First-principles data

With BEEF-vdW on rescaled rev-vdW-DF2 geometries, we obtain for B substituting for one Ti atom 4.2 Å beneath the Si-terminated (021) surface of C49-TiSi2 (axes a < c < b, B relaxes off the site) (remark: the same calculation in rev-vdW-DF2 missed its lab check on pure metals; the real surface would probably be partly covered by its own adatoms; metastable, as a structure with a displaced host atom lies lower; reference state: a host atom moved far off its site) an energy of segregation from the corresponding site 4.5 Å deep to this site (negative if favorable) of 0.24 eV.